{"compound": "Ag3Ni3Al", "space_group": "R3m", "method": "SevenNet-l3i5 (machine-learned potential)", "enthalpy of formation [eV atom⁻¹]": 0.04}
{"compound": "W2Mo2CrN5", "space_group": "P3m1", "system": "P3m1 order with 14% unlike pairs", "method": "GGA-PBEsol", "enthalpy of formation [eV atom⁻¹]": -0.45}
{"compound": "Sc2NbSb", "space_group": "Ama2", "method": "GGA-PBEsol", "enthalpy of formation [eV atom⁻¹]": -0.38}
{"compound": "ScIn3AlN5", "space_group": "Imm2", "method": "MACE-MPA-0 (machine-learned potential)", "enthalpy of formation [eV atom⁻¹]": -0.55}